{"formula": "N substituting for the Si atom at a dangling-bond site (three Si back bonds) near the SiO2/Si(001) interface", "case": "0.8 Å deep in Si, measured from interface 2", "xc": "HISS", "remark": "one site in one model; one charge is only metastable; the same calculation in HSE06 missed its lab check", "E(-1/-2) − EV, with EV of Si [eV]": 1.93}